[BEEF-vdW] S1 Se3 Ti1 Zr1 [P3m1, no. 156], cell parameters taken from TiMoSSe3: calculated bandgap energy = 0.00 eV
[DD-r²SCANH+SOC] calcium titanium vanadium oxide (CaTiV2O8) [I-4m2, no. 119], cell parameters taken from CaZrV2O8: calculated bandgap energy = 3.36 eV
[HSE06] Heusler TiRu2Sn [Fm-3m, no. 225]: calculated bandgap energy = 0.69 eV
[HSE06] beryllium cadmium sulfide (BeCd4S5) [I-4, no. 82]: calculated bandgap energy = 2.60 eV
[PBEsol] Be1 Hg1 P4 Si2 [I-4, no. 82]: calculated bandgap energy = 1.07 eV
[TM] Zr3Ir2CuAl3 intermetallic [P-62m, no. 189]: calculated bandgap energy = 0.00 eV
[r²SCAN+rVV10] C1 Si1 [P-6m2, no. 187], +1% [11-20] uniaxial strain: calculated bandgap energy = 2.03 eV [experiment: unstrained C1 Si1 (4H, P63mc): band gap = 3.26 eV (300 K)]
[r²SCAN] Ba2MgInAl6 [C222]: calculated bandgap energy = 0.00 eV
[HSEsol] Mg3Y3Zn2Al intermetallic [P-62m, no. 189]: calculated bandgap energy = 0.00 eV
[HSE06] YAg intermetallic [P63/mmc, no. 194]: calculated bandgap energy = 0.00 eV [experiment: YAg (B2 (CsCl type), Pm-3m): band gap = 0 eV (a metal, no gap)]
[LDA] sodium indium chloride (Na2In3Cl5) [C2/m, no. 12]: calculated bandgap energy = 1.72 eV
[HSE06] vanadium tungsten oxide (V6WO12) [R-3, no. 148], cell parameters taken from In6WO12: calculated bandgap energy = 2.49 eV